Crystal & Symmetry & System & Functional & Volume per atom [A^3/atom] \\
\hline
ordered Ta0.5Nb0.5N & Pmma, #51 & uniaxially strained by +1% along [010] & r2SCAN & 10.7 \\
NaLiTa2O6 & R3, #146 & uniaxially strained by +0.75% along [0001] & MACE-MPA-0 (machine-learned potential) & 11.8 \\